DFT results

* BiCd2VO6 (Cmc21): DFT-r2SCAN (remark: without LO-TO splitting) top zone-centre optical mode 870 cm⁻¹
* Sc$_{2}$CCl (P6$_{3}$/mmc, No. 194): DFT-PBEsol 300 K nanowire resistivity for a square cross section 8 nm on a side 28.6 micro-ohm cm